DFT results

| Crystal | Space group | System | Functional | Result | measured |
|---|---|---|---|---|---|
| cubic hafnium gold nitride Hf3AuN | Pm-3m, cubic | - | r2SCAN+D3(BJ)-ATM | volume 17 Å³/atom | - |
| TiIr | P4/mmm | +1.6% uniaxial strain along [110] | AM05 | density of states within about 0.2 eV of the Fermi level 0.991 states/eV per atom; mean Fermi velocity 4.186 10⁵ m/s | - |
| hexagonal nickel zinc gallium nitride Ni4ZnGaN2 | P-6m2, hexagonal | - | PET-OMat-S (machine-learned potential) | formation energy 0.1 eV/atom | - |
| tetragonal Co | I4/mmm, tetragonal | - | DFT-PBEsol | magnetic moment 1.7 μB/atom | Co (P63/mmc): saturation moment per atom 1.7 μB (0 K) |